Calculated properties

bare Si(100), with buckled dimers (p(2×2)), band of the rock of CH3 bonded to Si (mixed with the antisymmetric Si-C stretch of CH3 bonded to Si; the 3rd highest in wavenumber of 3 such; 2 modes per cell) at the reacting site after the step SiMe3Cl → SiMe3* + Cl*, 1.2 nm² cell by rev-vdW-DF2 (remark: not checked against measurements; the product may have lower forms) => infrared band strength per cell for out-of-plane polarisation 0.0 km/mol
α-cristobalite SiO2(101) with 4.9 single silanols per nm², band of the C-C stretch of CH3 bonded to C (mixed with the rock of CH3 bonded to C; the 2nd highest in wavenumber of 3 such; one mode per cell) at the reacting site after the step O-H* + Mo(NtBu)2(NMe2)2 → O-Mo(NtBu)2(NMe2)* + HNMe2, 1.6 nm² cell by r2SCAN+rVV10 (remark: not checked against measurements; the product may have lower forms) => infrared band strength per cell for out-of-plane polarisation 0.2 km/mol
hydroxylated m-HfO2(-111) with 2.3 terminal and 2.3 bridging OH groups per nm², band of the Hf-O stretch of O bonded to two Hf and Ru (mixed with the antisymmetric Hf-O stretch of O bonded to three Hf and Ru; Ru-O stretch of O bonded to two Hf and Ru; the higher in wavenumber of 2 such; one mode per cell) at the reacting site after the step O-H* + RuCp2 → O-Ru(C5H5)* + CpH, simulation cell of 1.3 nm² by PBEsol (remark: not checked against measurements; the product may have lower forms; less sure, as it couples to atoms that were held) => infrared band strength per cell for out-of-plane polarisation 3.6 km/mol
β-Si3N4(0001) with NH2 and NH coverages of 6.0 and 6.0 nm⁻², band of the scissor of NH2 bonded to Si (one mode per cell) at the reacting site after the step N-H* + SiMe3Cl → N-SiMe3* + HCl, simulation cell of 1.5 nm² by PBEsol (remark: not checked against measurements; the product may have lower forms; rough, from few k-points) => absolute IR intensity A per cell (E ∥ surface, both directions summed) 9.2 km/mol
hydroxylated α-Al2O3(1-102), with 4.1 terminal OH and 4.1 bridging OH per nm², band of the O-H stretch of hydrogen-bonded OH bonded to three Al (the 2nd highest in wavenumber of 3 such; one mode per cell) at the reacting site after the step O-H* + SiMe3(NMe2) → O-SiMe3* + HNMe2, 1.2 nm² cell by r2SCAN+rVV10 (remark: not checked against measurements; the product may have lower forms) => infrared band strength per cell for out-of-plane polarisation 79 km/mol
otherwise clean Si0.75Ge0.25(001)-2×1, band of the Si-H stretch of SiH bonded to three Si (one mode per cell) at the reacting site before the step Cl* + H* → HCl(g) (at the two atoms of one dimer (Si-Cl and Si-H)), simulation cell of 2.4 nm² by PBEsol (remark: not checked against measurements; rough, from few k-points) => absolute IR intensity A per cell (E ∥ surface, both directions summed) 17 km/mol
amorphous InGaZnO4 with a surface OH density of 6.9 nm⁻², band of the O-H stretch of weakly hydrogen-bonded OH bonded to two Zn (one mode per cell) at the reacting site after the step O-H* + HfCl4 → O-HfCl3* + HCl, simulation cell of 1.2 nm² by PBEsol (remark: not checked against measurements; one small patch, and a learned potential made the glass; the product may have lower forms) => infrared band strength per cell for out-of-plane polarisation 81 km/mol
GaAs(110), with one OH on each top Ga and one H on each top As, band of the O-H stretch of OH bonded to Ga (the higher in wavenumber of 2 such; one mode per cell) at the reacting site after the step O-H* + SiMe3(NMe2) → O-SiMe3* + HNMe2, 1.4 nm² cell by r2SCAN+rVV10 (remark: not checked against measurements; the product may have lower forms) => infrared band strength per cell for out-of-plane polarisation 9.6 km/mol
clean Ir(111), band of the symmetric Pt-C stretch of CH3 bonded to Pt (one mode per cell) at the reacting site after the step Pt(MeCp)Me3 → C9H15Pt* + H* (Pt(MeCp)Me3 dissociates at a C-H bond of the ring's methyl), simulation cell of 1.0 nm² by rev-vdW-DF2 (remark: not checked against measurements; the product may have lower forms) => infrared band strength per cell for out-of-plane polarisation 5.9 km/mol